First-principles data

Within DFT-r2SCAN, the oxygen interstitial adjacent to a nitrogen substitutional in diamond cubic elemental silicon (net spin 0 μB at charge +1 and 1 μB at charge 0) is found to have a mass-weighted atomic displacement between the relaxed +1 and 0 charge states of 4.78 amu^½ Å and a maximum ionic displacement between the +1 and 0 charge states of 0.60 angstrom.